At the Stillinger-Weber (force field) level, trigonal CdHg5Te6 (cadmium mercury telluride) [P31m, trigonal] shows a GH of 15.28 GPa, a polycrystalline Young's modulus (Hill) of 40.91 GPa, an ω_max(Γ) of the simulation cell of 186.7 1/cm, an energy relative to the composition-weighted average of HgTe and CdTe in their P63mc forms of 0.008 meV atom⁻¹, a VRH Poisson's ratio of 0.339 and a polycrystalline longitudinal elastic wave velocity vl of 2.852 km/s. At the PET-OMat-S (machine-learned potential) level, tetragonal CaPd2PAs [I4mm, tetragonal] shows a GH of 32.21 GPa, a polycrystalline Young's modulus (Hill) of 86.95 GPa, an elastic stiffness coefficient c11 of 152.9 GPa, an elastic stiffness coefficient c12 of 50.68 GPa, an elastic stiffness coefficient c13 of 78.02 GPa and an elastic stiffness coefficient c33 of 152.8 GPa. At the MACE-MPA-0 (machine-learned potential) level, orthorhombic Ba2Mg2SiGe [Pmc21, orthorhombic] shows a GH of 17.75 GPa, a polycrystalline Young's modulus (Hill) of 45.53 GPa, an ω_max(Γ) of the simulation cell of 238.2 1/cm, an energy relative to the composition-weighted average of BaMgSi and BaMgGe in their Pnma forms of -0.985 meV atom⁻¹, a VRH Poisson's ratio of 0.282 and a polycrystalline longitudinal elastic wave velocity vl of 3.777 km/s. According to PET-MAD-S 1.6 (machine-learned potential), SrY2F8 [C2/m] has a GH of 32.66 GPa, a polycrystalline Young's modulus (Hill) of 87.39 GPa, a VRH Poisson's ratio of 0.338, a polycrystalline longitudinal elastic wave velocity vl of 5.290 km/s, an isotropic aggregate VS of 2.617 km/s and a Debye characteristic temperature from elastic data of 369.9 K.